Compound; Symmetry; Case; Theory; Remark; Result
reaction Ru(PhEt)(chd)* → Ru(chd)* + PhEt* on Ru(0001) precovered with 7.5 CO per nm²; -; 1.59 nm² cell, PhEt: ethylbenzene, chd: 1,3-cyclohexadiene; r²SCAN+rVV10//rev-vdW-DF2; "the same calculation in rev-vdW-DF2 missed its lab check on clean surfaces' barriers; the clean surface's value is doubtful; DFT didn't follow the whole path; the saddle is mainly another motion than the bond's breaking"; TS energy shift, covered minus clean surface, gas-referenced -0.27 eV
amorphous Ga-Zn oxide (Ga:Zn = 2:1); -; "O atom (bonded to 2 Ga and 1 Zn; 3.23 Å from the defect) at an O vacancy with one H 2.2 Å away (charge -1; as H on metal; the missing O was bonded to 2 Ga and 1 Zn; the metals nearest to the vacant site are Ga at 1.2 Å, Zn at 1.9 Å, Ga at 2.4 Å, Ga at 2.7 Å and Zn at 3.1 Å)"; HSE06 on r²SCAN geometries; "such values missed their lab check; a learned potential made the glass; metals trap two of the electrons"; electric quadrupole coupling constant C_Q of the O-17 nucleus 5.09 MHz
RuTi; No. 221; Y substituting for Ru; r2SCAN; -; "Y Bader charge 1.10 e; local magnetic moment on Y 0 μB; relaxation volume 12.5 Å3; minimum Y-Ti distance 2.77 Å; minimum Y-Ru distance 3.09 Å"
the aqueous oxidation of the Si-Si bond of SiHF-Si on an edge of a ten-atom cage cut from silicon and capped with H, as on a (100) face (a cluster model of silicon) by H2O2 with HF; -; 3 further explicit waters, etchant at 1 mol/L, its parts already together, multistep oxidation; LC-ωPBE-D3(BJ)/SMD//B3LYP-D4; this method missed its lab check; "ΔG‡ at 25 °C (maximum rise in G from the reactants or any prior minimum) 84.1 kJ mol⁻¹; decadic logarithm of the Eyring–Polanyi rate per bond in s⁻¹ at 25 °C with the pre-formed etchant complex at 1 mol dm⁻³ -1.9"
a single Na adatom on Ir(100); -; -; transition-state theory on RPBE with r²SCAN+rVV10's prefactor; the same calculation in r2SCAN+rVV10 missed its lab check on barriers; "site-to-site jump frequency per path along the easiest direction at 25 °C 1.3e+10 s⁻¹; site-to-site jump frequency per path along the easiest direction at 100 °C 3.7e+10 s⁻¹"
one strontium atom on an unsupported 1T-ZrS2 monolayer with two sulfur vacancies, one on each side, at the closest possible distance; -; initial adsorption site, periodic layer of 46 atoms per supercell; HSE06+rVV10 on r²SCAN+rVV10 geometries; the spin state depends on the k-mesh; "highest occupied molecular orbital (HOMO) energy with respect to the vacuum on the atom's side of the sheet -4.18 eV; ε_LUMO relative to E_vac on the atom's side -3.79 eV"
C on Se's site beside C on Se's site in the same plane in free-standing monolayer 2H-WSe2; -; -; dielectric-dependent range-separated hybrid r²SCAN; a charge is only barely stable; "favored charge state with the Fermi energy at the gap centre 0.00 e; upper limit of the stable charge-state range 1 e; lower limit of the stable charge-state range -2 e"
interfacial Na at coincident Mo(001)/TiN(001); -; one impurity atom per 0.79 nm², near-coincidence match of 8:9 surface cells, in-plane rotation 45°, misfit accommodated by straining TiN -0.7% and -0.7%; PBEsol; "the same calculation in r2SCAN missed its lab check; an idealized interface, with no sites tried inside the TiN"; free-surface minus interface segregation energy per solute atom (Rice-Wang, negative = embrittling), with the solute on the Mo fracture surface -2.58 eV
a-InGaZnO4 model prepared by cooling at 270 K/ps; -; "Ga atom (bonded to 5 O; 3.51 Å from the defect) at an O vacancy with one H 3.5 Å away (charge -1; as H on metal; the missing O was bonded to 1 In and 3 Zn; the metals nearest to the vacant site are In at 1.6 Å, In at 1.8 Å, Zn at 2.0 Å, Zn at 3.6 Å and In at 3.9 Å)"; r2SCAN; "such values missed their lab check; a learned potential made the glass; metals trap two of the electrons, and in HSE06 such forms are almost never as stable as charge +1; includes a lasting rearrangement of the glass"; "NQCC C_Q for Ga-71 -17.2 MHz; electric field gradient asymmetry parameter 0.72"
AlIr; No. 221; K diffusing by the vacancy mechanism, Ir-site substitutional–vacancy pair, vacancy also on the Ir site; RPBE on r²SCAN geometries; "the same calculation in r2SCAN missed its lab check; an upper bound"; E_a for diffusion at constant c_v 4.11 eV
In-Ga-O in the amorphous phase (In:Ga at. ratio 1:2); -; O atom (bonded to 2 In and 2 Ga at 1.85 to 2.37 Å), sample 3, generated by quenching, no defect introduced; HSE06 on r²SCAN geometries; "such values missed their lab check; a learned potential made the glass; the sign means little, as η is near 1"; electric quadrupole coupling constant C_Q of the O-17 nucleus -1.84 MHz
bare Al(111); -; "C atom (in C2H6Al; bonded to 3 H and Al; one of 2 alike) of the adsorbed product of the step AlMe3 → AlMe2* + Me*, coverage 0.91 per nm²"; r²SCAN on r²SCAN+rVV10 geometries; the product may have lower forms; "Bader effective charge of carbon in the ground state -0.74 e; QTAIM charge of C in the presence of the core hole, including the hole's charge -1.37 e; ΔN_Bader of the adsorbate (core-hole state minus ground state, overestimates charge transfer) 0.74"
protonolysis channel of the gas-phase PtF6 + CH3CH(CH3)OH reaction leading to Pt(CH3CH(CH3)O)F5 + HF; -; -; r²SCAN-D4 on a saddle from the learned potential OrbMol-v2; "not checked against measurements; DFT didn't confirm this saddle; strong spin-orbit coupling is left out"; ZPE-uncorrected energy of TS 1 of 2 relative to separated reactants, triplet path -12.2 kJ mol⁻¹
B on the Si site at the (111) twin boundary in MnP-type NiSi; -; solute coverage 0.88 atoms/nm²; LAK + Landauer transport; "the same calculation in r2SCAN missed its lab check on pure metals' clean boundaries; may not be converged"; "ΔRA relative to the clean boundary 0 fΩ m²; specific resistance (resistance × area) 1.63 fΩ m²; average electron reflection coefficient 49.7 %; Landauer G/A 0.3056 ×10¹⁵ S/m²"
gaseous MoO2(CH3CH(CH3)O)(acac); -; acac: acetylacetonate; ωB97X-D3(BJ); -; μ 6.57 D
AlN; -; Ta substituting for Al, charge 0, spin 1, about C3v symmetry, nucleus: Al with 4 N at 1.89 to 1.97 Å, 4.62 Å from the atom with the most spin; HSE06; -; "²⁷Al C_Q 5.81 MHz; asymmetry parameter η 0.00; Voronoi spin population of the atom 0.003 electrons; local p-channel spin population (PAW-sphere projection) -0.001 electrons; d-projected spin magnetization within the atom's PAW sphere 0.001 electrons"
theta-Al2O3; -; vacancy–N defect pair (Va_Al–N_O), charge -3, spin 1/2, on the Al site with 4 O at a mean 1.77 Å and the O site with 3 Al at a mean 1.83 Å, about Cs symmetry, nucleus: Al with 6 O at 1.84 to 1.97 Å, part of the defect, 3.87 Å from the atom with the most spin; HSE06; the isotropic part lacks core polarization; "aluminum-27 A-tensor principal value closest to zero -0.46 MHz; intermediate-magnitude principal component of A(²⁷Al) -0.47 MHz; largest-magnitude principal component of A(²⁷Al) 0.70 MHz"
nitrogen atom adsorbed on the clean (110) facet of GaP; -; 0.80/nm² coverage; HSE06-D3//r²SCAN+rVV10; "the same calculation in r2SCAN+rVV10 missed its lab check; a bond of the surface opens"; "adsorption energy (negative if bound) -3.47 eV; ΔE_ads relative to ½ N2(g) 1.44 eV"
decomposition of Si3H8* to SiH3SiHSiH3* + H* over Co/Si-terminated CoSi(100) in the presence of coadsorbed CO (3.4 nm⁻²); -; surface cell area 1.17 nm²; optB88-vdW//rev-vdW-DF2; "the same calculation in rev-vdW-DF2 missed its lab check on clean surfaces' barriers; an adsorbate has partly split; the barrier may be too low, as DFT didn't follow the whole path"; E_a of the reverse step, with the products adsorbed apart as the reference 1.01 eV
HfO2; -; primary knock-on oxygen atom, baddeleyite, monoclinic, a < b < c, β = 99°, PKA with 4 Hf nearest bonded neighbours, 192 atoms, 0 K, PKA [-0.2 -0.29 -1], angle to a bonded-neighbour direction 33°, impact parameter 0.9 Å relative to the O atom 2.5 Å ahead, E_R = 42.8 eV, single trajectory; r²SCAN molecular dynamics; -; "recoil atom kinetic energy after 313.28 fs 0.01 eV; recoil atom kinetic energy after 469.72 fs 0.05 eV; recoil atom kinetic energy after 702.22 fs 0.01 eV"
Si(100)-2×1 slab with one OH on every dimer atom on one side of the row and one H on every dimer atom on the other; -; reaction O-H* + Zr(NMe2)4 → O-Zr(NMe2)3* + HNMe2 (first ligand exchange), 1.18 nm² supercell; r²SCAN+rVV10; "this method missed its lab check on barriers; no saddle was found; the barrier from the intact adsorbed state is unknown"; forward activation energy E_a (from the initial state) 0.00 eV
reaction Ni(iPr-dad)2(g) + 1/2 CH3OH(g) + 12 O2(g) → Ni(s) + 12 CO2(g) + 4 HCN(g) + 1/2 CO(g) + 15 H2(g); -; iPr-dad: 1,4-diisopropyl-1,4-diazabutadiene; r²SCAN+rVV10//rev-vdW-DF2; this method missed its lab check, putting depositions too far uphill; "ΔE_elec of reaction -34.36 eV; Δ_rG at 200 °C, p_i = 1 bar for every gas -48.55 eV; Δ_rG at 300 °C, p_i = 1 bar for every gas -50.89 eV; Δ_rG at 400 °C, p_i = 1 bar for every gas -53.26 eV"
gaseous SnH3Ph; -; name: trihydrido(phenyl)tin; binary-encounter-Bethe (BEB) theory on G0W0 levels//ωB97X-D3(BJ); not checked against measurements; "total electron-impact ionization cross section at 70 eV 19.3 Å²; total electron-impact ionization cross section at 100 eV 18.4 Å²; total electron-impact ionization cross section at 200 eV 14.1 Å²; total electron-impact ionization cross section at 500 eV 8.07 Å²; total electron-impact ionization cross section at 1000 eV 4.84 Å²"
Si2Zr; No. 63; Y substituting for Zr, chemical potentials bounded by the elemental phases or spontaneous vacancy formation, competing compounds not considered; RPBE on r²SCAN geometries; not checked against measurements; "Y impurity formation energy in the Zr-rich limit, referenced to bulk Y 0.26 eV; Y impurity formation energy in the Si-rich limit, referenced to bulk Y -1.40 eV"
tetragonal (P4mm) PbZr0.5Ti0.5O3(001) sandwiched between short-circuited Pd(001) electrodes; -; 17 cation layers, terminated in PbO, ordered (not random) alloy, fcc Pd strained to fit the film, single domain; r²SCAN+rVV10; "not checked against measurements; an interface reacted"; "out-of-plane zero-field polarization of the structure at the film center 86.7 μC cm⁻²; electric flux density D at mid-thickness of the film 87.1 μC cm⁻²; out-of-plane lattice strain in the center of the film relative to bulk under the same in-plane strain 0.4 %"
SiHCl3* → SiCl3* + H* over Si-terminated tetragonal MoSi2(112) in the presence of 1.8 C6H6 per nm²; -; surface cell area 1.65 nm²; harmonic transition-state theory on r²SCAN+rVV10//rev-vdW-DF2; "the same calculation in rev-vdW-DF2 missed its lab check on clean surfaces' barriers; only an estimate, as no saddle converged; may be too fast, as any rise to the separated fragments isn't counted"; "log10 k_f(200 °C) in s⁻¹ 6.5; log10 k_f(300 °C) in s⁻¹ 7.5; log10 k_f(400 °C) in s⁻¹ 8.2"
β-Si3N4(0001) with 6.0 NH2 and 6.0 NH per nm²; -; "reaction N-SiH(NMe2)2* + N → N-Si(NMe2)2* + NH (hydrogen abstraction by a radical; following N-H* + SiH(NMe2)3 → N-SiH(NMe2)2* + HNMe2; the grafted Si is bonded to one NH of the surface), 1.50 nm² cell"; transition-state theory on rev-vdW-DF2//r²SCAN+rVV10; "not checked against measurements; the products lie above the transition state"; "decadic logarithm of the rate of passage over the barrier (s⁻¹ per empty site) starting from gas at 1 Torr and 100 °C 4.2; decadic logarithm of the rate of passage over the barrier (s⁻¹ per empty site) starting from gas at 1 Torr and 200 °C 4.4; decadic logarithm of the rate of passage over the barrier (s⁻¹ per empty site) starting from gas at 1 Torr and 300 °C 4.5; decadic logarithm of the rate of passage over the barrier (s⁻¹ per empty site) starting from gas at 1 Torr and 400 °C 4.6; log10 of the rate constant (s⁻¹) for reaction from the adsorbed state at 100 °C 9.7; log10 of the rate constant (s⁻¹) for reaction from the adsorbed state at 200 °C 10.3"
α-cristobalite SiO2(101) with 4.9 single silanols per nm²; -; "O atom (in C10H10O3Y; bonded to 2 O) of the adsorbed product of the step O-Y(C5H5)2* + O3 → O-Y(C5H5)(C5H5O3)* (earlier: YCp3 binds at O-H and loses Cp as CpH), coverage 0.61 per nm²"; r²SCAN+rVV10; the product may have lower forms; "d_min(O–O) 1.43 Å; longest O-O bond distance 1.44 Å; height above the topmost non-hydrogen atom of the adsorbate-free surface 2.4 Å"
wurtzite GaN; P63mc; P on N's site next to a vacancy of Ga, charge -3, Cs symmetry; PBEsol at r²SCAN's lattice; -; interatomic distance d_P–Ga from the defect P, averaged over 3 adjacent Ga atoms 2.251 Å
isolated slab with 12 metal-atom layers built from bulk antipolar Pbca Hf0.5Zr0.5O2 in the (201) orientation; -; pristine surface, alternating planes of hafnium and zirconium, indexed using lattice parameters 10.0, 5.2 and 5.1 Å; r²SCAN+rVV10; "the same calculation in HSE06 missed its lab check; the k-mesh can miss a band edge"; average bulk-referenced IP of the two surfaces 6.33 eV
RuCl2(CO)3(ads) on RuAl(100) with Al termination and a precoverage of 14.9 Al/nm²; -; surface cell area 1.07 nm²; rev-vdW-DF2; "it may split as it lands; the layer is metastable"; "q_Bader(ads) -7.63 e; adsorption-induced work function shift Δφ 0.63 eV; highest harmonic wavenumber of the adsorbate 1949 cm-1"
GeH4 + (CH3)3CNH2 → GeH3NHC(CH3)3 + H2 protolysis transition state in the gas phase; -; singlet reaction channel; ωB97X-D3(BJ); -; "r_Ge–H (breaking bond) 2.10 Å; Mayer bond index of the breaking Ge···H bond 0.42; r_H–N (breaking bond) 1.18 Å; Mayer bond index of the breaking H···N bond 0.53; distance between the Ge and N atoms of the bond being made 1.99 Å; forming-bond Ge-N Mayer BO 0.65"